Calculations on Sc3FeGa5 [Amm2, #38] with r2SCAN yield an average Bader volume of Sc of 11.8 Å^3, an average Bader volume of Fe of 15.8 Å^3 and an average Bader volume of Ga of 20.7 Å^3.
Calculations on Ba4PdAu2 [C2/m, #12] with r2SCAN yield an average Bader volume of Ba of 37.5 Å^3, an average Bader volume of Pd of 43.8 Å^3 and an average Bader volume of Au of 46.2 Å^3.
Calculations on CaLaCo [Cmcm, #63] with r2SCAN yield an average Bader volume of Ca of 39.0 Å^3, an average Bader volume of La of 30.8 Å^3 and an average Bader volume of Co of 24.3 Å^3.
Calculations on niobium pentabromide [P-1, #2] with r2SCAN+rVV10 yield an average Bader volume of Nb of 12.3 Å^3 and an average Bader volume of Br of 34.3 Å^3.
Calculations on Mg5NiPt4 [P4/mmm, #123] with r2SCAN yield an average Bader volume of Mg of 5.1 Å^3, an average Bader volume of Ni of 21.9 Å^3 and an average Bader volume of Pt of 25.8 Å^3.
Calculations on Sr2RhTiO6 [Fm-3m] with r2SCAN yield an average Bader volume of Sr of 15.5 Å^3, an average Bader volume of Rh of 10.2 Å^3, an average Bader volume of Ti of 6.7 Å^3 and an average Bader volume of O of 11.9 Å^3.
With r2SCAN, we obtain for AgAu4 [Immm] an average Bader volume of Ag of 15.4 Å^3 and an average Bader volume of Au of 18.0 Å^3.
Calculations on LaCoIn2 [Cmcm, #63] with r2SCAN yield an average Bader volume of La of 23.2 Å^3, an average Bader volume of Co of 17.1 Å^3 and an average Bader volume of In of 23.8 Å^3.
With r2SCAN, we obtain for Sc2MgZn8 [Immm, #71] an average Bader volume of Sc of 11.5 Å^3, an average Bader volume of Mg of 7.2 Å^3 and an average Bader volume of Zn of 19.0 Å^3.
Calculations on SrAu9Zn3 [C2/m] with r2SCAN yield an average Bader volume of Sr of 17.3 Å^3, an average Bader volume of Au of 20.4 Å^3 and an average Bader volume of Zn of 11.7 Å^3.
Calculations on alpha-MnMoO4-type chromium vanadate with r2SCAN+U yield an average Bader volume of Cr of 7.7 Å^3, an average Bader volume of V of 7.5 Å^3 and an average Bader volume of O of 13.8 Å^3.
With r2SCAN, we obtain for potassium diuranate [Imma, #74] an average Bader volume of K of 20.2 Å^3, an average Bader volume of U of 14.5 Å^3 and an average Bader volume of O of 16.6 Å^3.
Calculations on AlSnSe [R-3m, #166] with r2SCAN+rVV10 yield an average Bader volume of Al of 9.6 Å^3, an average Bader volume of Sn of 33.1 Å^3 and an average Bader volume of Se of 41.5 Å^3.
With r2SCAN, we obtain for EuFe2B6 [Immm] an average Bader volume of Eu of 15.2 Å^3, an average Bader volume of Fe of 9.1 Å^3 and an average Bader volume of B of 8.0 Å^3.
With r2SCAN, we obtain for MoCr5Rh6 [P2/m] an average Bader volume of Mo of 13.5 Å^3, an average Bader volume of Cr of 10.4 Å^3 and an average Bader volume of Rh of 16.6 Å^3.
Calculations on KEuS2 [R-3m, #166] with r2SCAN+rVV10 yield an average Bader volume of K of 21.0 Å^3, an average Bader volume of Eu of 18.0 Å^3 and an average Bader volume of S of 34.2 Å^3.